First-principles data

| compound | method | minimum bond length from adsorbed-species ruthenium to surface silicon [Å] | nearest-neighbor distance from adsorbate Ru to surface Ru [Å] | Ru–F bond length in the adsorbate [Å] |
|---|---|---|---|---|
| adsorbed RuF on the Ru/Si-terminated (110) surface of CsCl-type RuSi | rev-vdW-DF2 | 2.27 | 2.62 | 1.87 |